DFT results

PET-OMAD-S (machine-learned potential) gives Sc3Cu2Cd [P4/mmm] a C44 of 54.52 GPa, a Voigt-Reuss-Hill Poisson ratio ν_VRH of 0.293, a polycrystalline longitudinal elastic wave velocity v_l of 4.826 km s⁻¹, a transverse acoustic velocity v_T in polycrystalline form of 2.613 km s⁻¹ and a θ_D from the mean sound velocity of 331.0 K.